Computed values

r2SCAN meta-GGA predicts that Gd₃GaO [Pm3̄m] (-3.6% uniaxial strain parallel to [001]) (remark: not the ground state) has a magnetic moment of 4.44 μB/atom. PET-MAD-S 1.6 (machine-learned potential) predicts that ScInW2O8 [P-3m1] has a volume of 18.0 Å³/atom.